Sc$_2$MnMoO$_6$ [R3] by PET-OMat-S (machine-learned potential) => bulk modulus B$_0$ 159 GPa
MnFe$_3$Al$_4$ [P4/mmm] by PBEsol => bulk modulus B$_0$ 178 GPa
MgNb$_2$S$_4$ [Pnnm] by PET-OMat-S (machine-learned potential) => bulk modulus B$_0$ 83 GPa
HfMnSe$_4$ [C2/m] by r²SCAN+rVV10 => bulk modulus B$_0$ 33 GPa
KInPo [P21/m] by PBEsol => bulk modulus B$_0$ 18 GPa
Ni$_3$Cd [I4/mmm] by PBEsol => bulk modulus B$_0$ 173 GPa
Ta$_5$Mn$_4$Rh [P4/mmm] by PBEsol => bulk modulus B$_0$ 256 GPa
BaAgZn$_2$ [R$\bar{3}$m] by HSE06 => bulk modulus B$_0$ 37 GPa
CrRh$_2$Ni$_9$ [P4/mmm] by PBEsol => bulk modulus B$_0$ 237 GPa
Ba$_2$AlO$_4$ [I4/mmm] by HSE06 => bulk modulus B$_0$ 95 GPa
RuNi$_7$Si$_8$ [Cm] by PET-OMat-S (machine-learned potential) => bulk modulus B$_0$ 169 GPa
MgGa2SnO6 [P-3m1] by MACE-MPA-0+D3(BJ) (machine-learned potential) => bulk modulus B$_0$ 58 GPa
InTlF$_6$ [R$\bar{3}$], using the BiTlF$_6$ cell parameters by PBEsol (remark: doubtful: it relaxed to a cell whose proportions differ from the given one's by over 8%) => bulk modulus B$_0$ 11 GPa
TiNb$_4$ [C2/m] by PET-OMat-S (machine-learned potential) => bulk modulus B$_0$ 153 GPa
VMnFe$_4$ [F$\bar{4}$3m], using the VMoFe$_4$ cell parameters by r2SCAN (remark: doubtful) => bulk modulus B$_0$ 151 GPa
Ga2Te5 [Cmc21] by PET-MAD-S 1.6+D3(BJ) (machine-learned potential) => bulk modulus B$_0$ 20 GPa
MnAu$_2$ [I4/mmm] by PBEsol => bulk modulus B$_0$ 155 GPa
Hf$_6$SnBi$_2$ [P$\bar{6}$2m] by PET-OMat-S (machine-learned potential) => bulk modulus B$_0$ 106 GPa
KAgO$_2$ [C2/m] by SevenNet-l3i5 (machine-learned potential) => bulk modulus B$_0$ 39 GPa
Be$_3$Mg$_3$SeTe$_5$ [P3m1] by MACE-MPA-0 (machine-learned potential) => bulk modulus B$_0$ 52 GPa
Sc$_2$NAs [R$\bar{3}$m] by PBEsol => bulk modulus B$_0$ 138 GPa
Ge3Si3C8 [R3m] by MACE-MPA-0 (machine-learned potential) => bulk modulus B$_0$ 199 GPa
Fe$_5$Co$_6$In [Immm] by MACE-MPA-0 (machine-learned potential) => bulk modulus B$_0$ 193 GPa
Ti$_3$Co$_4$Ag [R$\bar{3}$m] by PET-OMat-S (machine-learned potential) => bulk modulus B$_0$ 161 GPa
Pd2CuSn [P4/mmm] by PET-OMat-S (machine-learned potential) => bulk modulus B$_0$ 134 GPa
NiWP$_2$ [P6$_3$/mmc] by HSE06 => bulk modulus B$_0$ 212 GPa
MgIn2Se4 [I-4] by r2SCAN => bulk modulus B$_0$ 30 GPa
Cr3Al [Pm-3n] by BEEF-vdW => bulk modulus B$_0$ 209 GPa
HfZr$_2$N$_2$ [Immm] by PBEsol => bulk modulus B$_0$ 202 GPa
lead tin mercury telluride Pb2SnHgTe4 [No. 65] by PET-MAD-S 1.6 (machine-learned potential) => bulk modulus B$_0$ 39 GPa
Sb$_2$Se$_2$Te [R3m] by rVV10 => bulk modulus B$_0$ 38 GPa
Hf2MoGe2 [P4/mbm] by PBEsol => bulk modulus B$_0$ 174 GPa